We ran hybrid DFT (HSE06) on a vacancy on the Sn sublattice paired with a F atom occupying an O lattice site in tetragonal rutile tin dioxide (charge -2, spin 1/2, about C1 symmetry, nucleus: Sn with 6 O at 2.03 to 2.07 Å, 3.95 Å from the atom with the most spin) (remark: the isotropic part lacks core polarization) and found that its a_iso(¹¹⁹Sn) is 21.4 MHz and its anisotropic ¹¹⁹Sn hyperfine coupling constant b (A∥ = a + 2b) is -0.30 MHz.

When interstitial Ga in monoclinic ZrO2 in P21/c (in the lowest form on its migration path) is calculated with DFT (PBEsol) (remark: a rival form or path lies close; not checked against measurements), the P_min (q = +3, EF at VBM), lowest principal value of the elastic dipole tensor Pij (P > 0 for expansion) is -1.4 eV, the P2 (principal elastic dipole components ordered P1 ≤ P2 ≤ P3, positive = expansive), q = +3, EF = E_VBM is 9.4 eV and the maximum eigenvalue of the elastic dipole tensor Pij for q = +3 and EF = E_VBM (positive = expansive) is 19.4 eV.

We ran LAK on r2SCAN+rVV10 geometries on 2H-MoSe2 (P63/mmc) with As on 6.25% of the Se sites (2.0×10²¹ cm⁻³) (bulk layered crystal, periodic array of neutral dopants, at the undoped r2SCAN+rVV10 lattice, no spin-orbit coupling) (remark: not checked against measurements) and found that its band velocity renormalization v/v_undoped at the Fermi surface (corrected for Brillouin-zone folding) is 0.93, its Fermi-surface spectral weight of the unfolded band is 80 %, its As character of the band at the Fermi surface is 3.5 % and its contribution of the replaced host atom to the band at the Fermi surface before doping is 1.6 %.

When the reaction [C2H3O2]* + Hf(NEtMe)4 → NEtMe* + [C2H3O2]Hf(NEtMe)3 (Hf(NEtMe)4 = tetrakis(ethylmethylamido)hafnium) at a full inhibitor layer of acetic acid (bound by AcOH + OH* → C2H3O2* + H2O; 3.4 per nm²), less one molecule per cell, on amorphous SiO2 surface with an OH density of 4.1 nm⁻² (1.45 nm² cell, gas at 10 Pa) is calculated with transition-state theory on rev-vdW-DF2//r2SCAN+rVV10 (remark: not checked against measurements; from a constrained structure, not a true saddle; one patch of a glass that a learned potential made; the slab has a lower form; with estimated vibrations), the log10 of the net rate per site in s⁻¹ at 150 °C, ignoring competing reactions is -7.9, the log10 of the net rate per site in s⁻¹ at 250 °C, ignoring competing reactions is -7.9 and the log10 of the net rate per site in s⁻¹ at 350 °C, ignoring competing reactions is -7.9.

When a Ga atom (bonded to 4 O; 3.99 Å from the defect) at interstitial H (charge -1; as H on metal; nearest metals Ga at 1.8 Å, In at 2.0 Å, Zn at 2.3 Å, Ga at 2.9 Å and In at 3.2 Å) in amorphous InGaZnO4 (a-InGaZnO4) is calculated with DFT (r2SCAN) (remark: not checked against measurements; a learned potential made the glass; usually not the lowest form at this charge; includes a lasting rearrangement of the glass; without the cell's charged background, about 0.2 eV higher per unit of positive charge; with the core hole its sign may differ), the initial-state chemical shift of the Ga 1s binding energy from its mean in the defect-free film is -0.29 eV and the Ga 1s binding energy shift without final-state effects, relative to the same atom in the absence of the defect is -0.11 eV.

When an O atom (neighbours Ga at 1.87 Å (which has 4 O), Ga at 1.89 Å (5 O), Ga at 2.07 Å (6 O), Ga at 2.32 Å (5 O)) in amorphous Ga2O3 (a-Ga2O3) (defect-free, quenched sample 4) is calculated with HSE06 ΔSCF on r2SCAN geometries (remark: not checked against measurements; a learned potential made the glass), the O 1s XPS binding energy shift vs. the mean over O atoms in the defect-free film is -0.02 eV.

When a free-standing 0.68 nm thick (110) film of Ir (iridium) in Fm-3m (5 atomic layers, with 9.5 O atoms/nm² adsorbed in an ordered layer on the top face) is calculated with PBEsol on rescaled r2SCAN geometries (remark: this method missed its lab check on elements' work functions), the WF (avg. of top and bottom faces) is 6.04 eV.

When gaseous CF3CC is calculated with ωB97M-V//ωB97X-D3(BJ) (remark: not checked against measurements), the EA (adiabatic) is 4.19 eV.

When dissociative electron attachment to gas-phase SrH yielding H⁻ and Sr is calculated with r2SCAN-D4//ωB97X-D3(BJ) (remark: not checked against measurements), the thermochemical reaction threshold ΔE(0 K) is 1.33 eV.

We ran scalar-relativistic LDA on an isolated neutral Ta–Re atom pair (lowest electronic state found, relative to the separate atoms) (remark: not checked against measurements) and found that its V(r = 0.45 Å) is 7222.9 eV, its V(r = 0.5 Å) is 5072.5 eV, its V(r = 0.6 Å) is 2561.7 eV, its V(r = 0.7 Å) is 1375.0 eV, its V(r = 0.8 Å) is 771.8 eV and its V(r = 0.9 Å) is 443.2 eV.

We ran rev-vdW-DF2//r2SCAN+rVV10 on the removal of one surface atom as GeF(g) on initially bare Ge(100), with buckled dimers (p(2×2)), after adsorbing 3.1 HF per nm² (1.28 nm² cell) (remark: not checked against measurements; an upper bound) and found that its ΔE_removal at the most favorable site found, with any ligands drawn from the surface is 4.19 eV.

When the etch step (*Si)2CCl2 + HCl(g) → (*Si)CHCl2 + *SiCl (HCl breaking the C-Si back bond; once the site has reacted with 1 Cl2; C in place of the reacting Si atom) on (2×1)-reconstructed Si(100) surface with each dimer atom capped by a single Cl (1.18 nm² cell) is calculated with r2SCAN+rVV10 (remark: includes the strain of a crowded layer), the final-state length of the newly formed C–H bond is 1.09 Å and the final-state length of the newly formed Si–Cl bond is 2.07 Å.

When an SnS-type monolayer of SnS (at +2% strain along the zigzag axis with the other axis held, relaxed from a polar start) is calculated with DFT-LDA (remark: not checked against measurements; the polar form has no barrier to reversal; another form is lower than the polar one), the σ_2D along the armchair direction (tensile > 0) is 0.36 N/m and the 2D stress in the zigzag direction (tensile positive) is 0.85 N/m.

When an O atom (neighbours Ga at 1.84 Å (which has 3 O), Ga at 1.87 Å (4 O), Zn at 1.97 Å (4 O); 3.18 Å from the defect) at an O vacancy holding one H (charge 0; as H on metal; the missing O was bonded to 1 Ga and 2 Zn; nearest metals Zn at 1.8 Å, Zn at 2.1 Å, Zn at 2.7 Å, Zn at 2.8 Å and Ga at 2.8 Å) in amorphous Ga-Zn-O with Ga:Zn = 1:5 is calculated with HSE06 on r2SCAN geometries (remark: not checked against measurements; a learned potential made the glass; the structure isn't a minimum in HSE06; this form is never the stable one in HSE06), the A_iso(¹⁷O) is -59.1 MHz, the ¹⁷O hyperfine coupling Axx (smallest-magnitude principal value) is -42.2 MHz, the ¹⁷O hyperfine tensor eigenvalue of second-largest magnitude is -43.0 MHz and the ¹⁷O hyperfine principal value (largest in magnitude) is -92.1 MHz.

We ran PBE0-D3(BJ)//ωB97X-D3(BJ) on electron-impact cracking of CHFBr gas to CFBr⁺ + H + 2e⁻ (remark: not checked against measurements) and found that its thermochemical reaction threshold ΔE(0 K) is 13.03 eV.

We ran DFT-LDA on wurtzite-type Al0.67Sc0.33N with zinc substituted on 8.33% and hafnium on 8.33% of the cation sites (stress-free, one quasi-random Al24Sc16Hf4Zn4N48 cell, single domain) (remark: the same calculation in r2SCAN+rVV10 missed its lab check; uncertain, as one strain is very soft) and found that its piezoelectric strain coefficient d31 is -70.6 pm/V and its piezoelectric strain coefficient d15 is -1.8 pm/V.

When wurtzite-type GaN with magnesium substituted on 8.33% and titanium on 8.33% of the cation sites ((0001) film at -2% biaxial strain, one quasi-random Ga40Mg4Ti4N48 cell) is calculated with DFT (PBEsol) (remark: not checked against measurements), the thickness coupling coefficient kt² is 1.1 %.

When antisite disorder in CuAl2 (copper dialuminide) in I4/mcm (long-range order parameter 0.51, where 1 is ordered and 0 random, atoms at rest, averaged over directions) is calculated with PBEsol + Kubo-Greenwood (remark: not checked against measurements; the lattice partly rebuilt itself on relaxing; a cell changed shape, which a film might not allow), the residual resistivity ρ0 is 35.1 μΩ-cm.

When the Cl-loss channel forming SnH2Cl⁻ in DEA to gaseous SnH2Cl2 is calculated with ωB97M-V//ωB97X-D3(BJ) (remark: not checked against measurements), the thermochemical reaction threshold ΔE(0 K) is 1.35 eV.

We ran DFT (r2SCAN) on Si on W's site at the top of the slip by 1/2[1-11] on (110) in W (tungsten) in Im-3m and found that its Bader charge on Si at the site closest to the fault plane is -0.44 e, its d_min(Si–X) at the site nearest the fault plane, X = any neighboring atom is 2.673 Å, its Bader charge on Si in the bulk-like region far from the fault is -0.40 e, its Si nearest-neighbour distance far from the fault plane is 2.743 Å and its V_rel (far from the fault) is -3.3 Å³.

We ran r2SCAN+rVV10 on initially bare α-Al2O3(0001), after replacing 0.7 O per nm² by 2 Cl each (1.37 nm² cell) and found that its ΔE_vac vs. the unmodified surface (referenced to the potential deep in the slab) is 1.26 eV.

We ran binary-encounter-Bethe (BEB) theory on Hartree-Fock orbitals with an ωB97M-V threshold on gaseous AlMe2(StBu) (name: (tert-butanethiolato)dimethylaluminium) (remark: not checked against measurements) and found that its peak electron-impact TICS is 23.2 Å² and its electron energy at the ionization cross section maximum is 70 eV.

We ran PBEsol on r2SCAN+rVV10 geometries on a short-circuited WN(0001)/Ga0.67Sc0.33N(0001)/WN(0001) capacitor with a wurtzite film and N-terminated electrodes (8 cation planes thick, ordered alloy with zigzag chains of the rarer cation, NiAs-type WN strained to fit the film, abrupt single-domain model) (remark: not checked against measurements; an electrode reconstructed) and found that its out-of-plane electric field in the film (negative when opposite to the polarization) is -2.4 MV/cm.

We ran ωB97M-V/SMD//B3LYP-D4 on the intermediate in the aqueous cleavage of the Si-H bond of SiH(GeH3)2-H (a cluster model of SiGe) by HF2⁻ (3 further explicit waters, etchant at 1 mol/L, associative path; at this point: adduct) and found that its Si–H(leaving group) Wiberg bond index is 0.92, its IAO partial charge of the central Si is 0.53 e, its leaving H atom charge (IAO) is -0.16 e and its Wiberg bond order (WBO) of the new silicon–fluorine bond is 0.24.

When the second transition state in the aqueous cleavage of the Si-N bond of Si(OH)3-NHBH2 (a cluster model of SiBN) by HF (3 further explicit waters, etchant at 1 mol/L, associative path; at this point: Si-N breaks and H transfer) is calculated with ωB97M-V/SMD//B3LYP-D4, the Si–N(leaving group) Wiberg bond index is 0.47, the IAO partial charge of the central Si is 1.90 e and the leaving N atom charge (IAO) is -0.92 e.

We ran RPBE on a 5-atom palladium nucleus on the clean TiN(100) surface (unreacted with the surface) (remark: the same calculation in r2SCAN+rVV10 missed its lab check) and found that its energy of the heaped or upright form less the flat-lying form is -0.46 eV.

When the second intermediate in the aqueous oxidation of the In-P bond of In(OH)2(H2O)-PH2 (a cluster model of InP) by HO2⁻ (3 further explicit waters, etchant at 1 mol/L, multistep oxidation; at this point: with the bond whole and a new group other than water on the metal after the oxidant has split) is calculated with B3LYP-D4/C-PCM, the internuclear distance of the scissile In–P bond to the leaving group is 2.580 Å.

When Sc-doped wurtzite AlN (50% of cations replaced), dopants in full columns along [0001] (stress-free, Al24Sc24N48 cell, uniform polarization reversal through the layered hexagonal structure) is calculated with r2SCAN+rVV10, the V/N_cation at the transition state is 23.06 Å³, the c/a ratio at the transition state is 1.256 and the computed bandgap (at the transition state) is 1.29 eV.

When AlN in P63mc (wurtzite structure, in shear on (11-20) along [0001], other stresses relaxed) is calculated with DFT (r2SCAN) (remark: past the first instability in r2SCAN), the stored elastic energy under 28% shear deformation is 288.6 meV per atom, the stored elastic energy under 31.5% shear deformation is 349.6 meV per atom and the stored elastic energy under 35% shear deformation is 374.8 meV per atom.

When the gas-phase reaction AlH2(CH3CH(CH3)O) → AlH(CH3CH(CH3)O) + H is calculated with a collision-limit estimate on r2SCAN-D4//PBE0-D3(BJ) with Lindemann falloff (remark: not checked against measurements), the log10 of the upper limit to the rate constant in s⁻¹ at 300 °C in 100 Pa of N2 is -13.9.

We ran transition-state theory with Eckart tunneling on PW6B95-D3(BJ)//ωB97X-D3(BJ) on the gas-phase reaction Hf(CH3)2Cp2 + C6H5OH → Hf(OC6H5)(CH3)2Cp + CpH (second reactant: a molecular model of a phenolic hydroxyl; surface modeled: an oxidised carbon mask, or a resist) (remark: not checked against measurements; part of the path wasn't followed, so the barrier may be higher) and found that its decadic logarithm of the reaction rate constant in cm³ per molecule per second at 100 °C in the high-pressure limit is -26.9, its decadic logarithm of the reaction rate constant in cm³ per molecule per second at 200 °C in the high-pressure limit is -24.7, its decadic logarithm of the reaction rate constant in cm³ per molecule per second at 300 °C in the high-pressure limit is -23.2 and its decadic logarithm of the reaction rate constant in cm³ per molecule per second at 400 °C in the high-pressure limit is -22.1.

When the removal of one surface atom as CuCl2(g) on Cu(111) slab, initially bare, with Cl surface coverage of 13.7 atoms per square nanometre (0.66 nm² cell) is calculated with r2SCAN+rVV10 (remark: not checked against measurements; a rebuilt layer, which a real surface needn't reach; an upper bound), the ΔE_removal at the most favorable site found, with any ligands drawn from the surface is 1.63 eV.